Q: What does r²SCAN give for La2Ir3GaSi4 [P-4m2]?
A: The nearest neighbours (Ir–Si) is 2.41 Å, the nearest neighbours (Ga–Si) is 2.54 Å and the nearest neighbours (La–Si) is 3.21 Å.

Q: What does r²SCAN give for Ni2PtSi2 [No. 127]?
A: The electrons per atom (filled shells, Ni 3d) is 8.9, the band centre from the Fermi level (filled shells, Ni 3d) is -2.93 eV, the electrons per atom (filled shells, Pt 5d) is 9.0, the band centre from the Fermi level (filled shells, Pt 5d) is -4.46 eV, the electrons per atom (filled shells, Si 3p) is 3.0 and the band centre from the Fermi level (filled shells, Si 3p) is -5.68 eV.

Task: estimate the r²SCAN result for AgCu2PSe4 [No. 121].
Answer: electron mass (in the ab plane) 0.13 m_e and electron mass (along c) 0.096 m_e

Q: What does r²SCAN give for Y13Sc3 [Amm2]?
A: The elastic constant (C11) is 83.7 GPa, the elastic constant (C12) is 18.4 GPa, the elastic constant (C13) is 31.3 GPa, the elastic constant (C22) is 84.3 GPa, the elastic constant (C23) is 17.5 GPa and the elastic constant (C33) is 84.7 GPa.

Task: estimate the r²SCAN result for CLa2Sc2Si2 [No. 139].
Answer: wavelength (dip in reflectance) 420 nm and reflectance (dip in reflectance) 37 %

Task: estimate the r2SCAN+rVV10 result for GeSe4Sr3 [No. 25].
Answer: nearest neighbours (Ge–Se) 2.67 Å and nearest neighbours (Sr–Se) 3.03 Å

Q: What does r²SCAN give for Ag4Ca5Cu [No. 123]?
A: The states at the Fermi level is 0.78 per eV per atom.

Q: What does r²SCAN give for AlLu2Ni2 [No. 71]?
A: The electrons per atom (filled shells, Lu 5d) is 2.2, the band centre from the Fermi level (filled shells, Lu 5d) is -2.49 eV, the electrons per atom (filled shells, Lu 4f) is 14, the band centre from the Fermi level (filled shells, Lu 4f) is -4.78 eV, the electrons per atom (filled shells, Ni 3d) is 8.9 and the band centre from the Fermi level (filled shells, Ni 3d) is -2.13 eV.

Task: estimate the HSE result for O5PRh [No. 15].
Answer: sizes of the largest moments within atomic spheres (Rh) 0.72 μB and sizes of the largest moments within atomic spheres (O) 0.66 μB

Q: What does r²SCAN give for Ga3TiV2 [No. 65]?
A: The plasma frequency is 3.52 eV, the rms Fermi velocity is 4.11 ×10⁵ m/s, the resistivity times mean free path is 17.3 ×10⁻¹⁶ Ω m², the lowest plasma frequency is 2.54 eV, the highest plasma frequency is 4.37 eV and the resistivity times mean free path along best axis is 11.7 ×10⁻¹⁶ Ω m².

Q: What does r²SCAN give for As2CoRh [No. 11]?
A: The elastic constant (C44) is 75.6 GPa, the elastic constant (C55) is 92.6 GPa, the elastic constant (C66) is 88.5 GPa, the elastic constant (C15) is -1.7 GPa, the elastic constant (C25) is -10.5 GPa and the elastic constant (C35) is 8.2 GPa.

Q: What does r²SCAN give for Hf3Rh2Ta [No. 123]?
A: The plasma frequency is 4.80 eV, the rms Fermi velocity is 5.29 ×10⁵ m/s, the resistivity times mean free path is 11.5 ×10⁻¹⁶ Ω m², the lowest plasma frequency is 2.40 eV, the highest plasma frequency is 5.63 eV and the resistivity times mean free path along best axis is 8.45 ×10⁻¹⁶ Ω m².

Q: What does r2SCAN+rVV10 give for CdClSbSe2 [No. 12]?
A: The electrons per atom (filled shells, Cd 4d) is 10, the band centre from the valence band top (filled shells, Cd 4d) is -8.05 eV, the electrons per atom (filled shells, Sb 5s) is 1.9, the band centre from the valence band top (filled shells, Sb 5s) is -8.17 eV, the electrons per atom (filled shells, Sb 5p) is 2.4 and the electrons per atom (filled shells, Se 4p) is 4.7.

Q: What does r²SCAN give for La8Co2S [C2/m]?
A: The states at the Fermi level is 0.86 per eV per atom.

Q: What does r2SCAN + SOC give for Rb3KTl2Cl6 [C2/m]?
A: The r2SCAN gap with the coupling is 4.14 eV.

Q: What does r2SCAN+rVV10 give for GeSb2Te4 (GST124) [No. 160]?
A: The electron density of states mass is 1.3 m_e, the effective density of conduction states at 300 K is 3.7e+19 per cm³, the distance to the next conduction band is 0.00 eV, the hole mass is 0.24 m_e, the hole density of states mass is 0.53 m_e and the effective density of valence states at 300 K is 9.6e+18 per cm³.

Q: What does HSE give for Na2InUCl8 [P2/m]?
A: The sizes of the largest moments within atomic spheres (U) is 2.68 μB.

Q: What does r²SCAN give for Cu3Sc2Zr [No. 65]?
A: The net magnetic moment is 0.00 μB per atom.

Q: What does r2SCAN+U+rVV10 give for C10H26Co3N4O20P4 [No. 2]?
A: The net magnetic moment is 0.04 μB per atom.

Q: What does r2SCAN+rVV10 give for Bi2In5Te [No. 8]?
A: The formation energy is -0.09 eV per atom.

Q: What does r²SCAN give for ordered Ba0.5Sr0.5Au2 [No. 71]?
A: The electrons per atom (filled shells, Ba 5p) is 6.0, the band centre from the Fermi level (filled shells, Ba 5p) is -13.90 eV, the electrons per atom (filled shells, Au 5d) is 9.8 and the band centre from the Fermi level (filled shells, Au 5d) is -4.44 eV.

Q: What does r2SCAN+rVV10 shifted to the HSE06 gap give for FrBaNbS4 [P21/m]?
A: The onset of direct absorption at 1 per μm is 3.31 eV, the computed onset above band gap is 0.13 eV, the onset of direct absorption at 10 per μm is 3.66 eV, the direct absorption at 589 nm is 0.00 per μm and the efficiency of an ideal solar cell 0.5 μm thick by direct absorption is 2.0 %.

Task: estimate the r²SCAN result for BaNi2Sb2 [No. 139].
Answer: formation energy -0.58 eV per atom

Task: estimate the r2SCAN+U result for Cd2Fe3O8 [C2].
Answer: formation energy -1.31 eV per atom

Q: What does r²SCAN give for InO6RbSe2 [No. 62]?
A: The mean Bader basin volume (Rb) is 27.2 Å³, the mean Bader basin volume (In) is 11.6 Å³, the mean Bader basin volume (Se) is 15.5 Å³ and the mean Bader basin volume (O) is 16.7 Å³.

Task: estimate the r²SCAN result for Al2Sc9Zr [No. 123].
Answer: states at the Fermi level per eV per atom of its element (Sc 3d) 0.94, states at the Fermi level per eV per atom of its element (Zr 4d) 1.13 and states at the Fermi level per eV per atom of its element (Al 3p) 0.21

Task: estimate the r2SCAN+rVV10 result for C4H11N9O8 [No. 2].
Answer: mean electron effective mass 38.00 electron masses

Q: What does r2SCAN+U give for BaMn2O5Y [No. 129]?
A: The elastic constant (C11) is 337 GPa, the elastic constant (C12) is 92.0 GPa, the elastic constant (C13) is 63.0 GPa, the elastic constant (C33) is 175 GPa, the elastic constant (C44) is 55.6 GPa and the elastic constant (C66) is 57.5 GPa.

Q: What does r²SCAN give for Ca3Ag [Pnma]?
A: The states at the Fermi level is 0.91 per eV per atom.

Task: estimate the r²SCAN result for SmMg2Cu9 [P63/mmc].
Answer: colour CIELAB (L*) 85, colour CIELAB (a*) 6, colour CIELAB (b*) 6 and colour CIELAB (C*) 9

Q: What does r²SCAN give for Ca2O6PtSn [No. 14]?
A: The electron mass (along b) is 1.2 m_e, the electron mass (at 19° from the normal to the bc plane) is 1.6 m_e and the electron mass (at 19° from c) is 1.7 m_e.

Q: What does r²SCAN give for La2MgZn4Ge3 [P-4m2]?
A: The colour CIELAB (L*) is 78, the colour CIELAB (a*) is -1, the colour CIELAB (b*) is -1 and the colour CIELAB (C*) is 1.